baddeleyite-type hafnium dioxide, N_O-Nb_Hf pair, charge -1, spin 1/2, on the O site with 4 Hf at a mean 2.20 Å, about C1 symmetry, nucleus: Nb with 6 O at 2.05 to 2.26 Å and 1 N at 2.12 Å, part of the defect and with the most spin | PBEsol on HSE06 geometries (remark: transition-metal guests' couplings missed their lab check; the orbital term is left out, and may be large) | anisotropic hyperfine constant b of ⁹³Nb (A∥ = a + 2b) -87.2 MHz